Calculated properties

Compound  Method  Remark  Hopping diffusion barrier in the second easiest direction [eV]
Pd/GaAs(110) (single adatom, bare surface)  DFT-PBEsol  the same calculation in r2SCAN+rVV10 missed its lab check on barriers; it lies within the top layers, so is no ordinary adatom; the saddle lies beneath the surface  1.000
a single Ag adatom on Ge(100)-(2×1), with one H on each dimer atom  DFT-PBEsol  the same calculation in r2SCAN+rVV10 missed its lab check on barriers; the search for paths was incomplete; a lower route may have been missed; a saddle lies slightly off the traced path; it lies within the top layers, so is no ordinary adatom; it has partly or wholly broken a bond of the surface; relaxed in another spin state, of nearly the same energy  0.565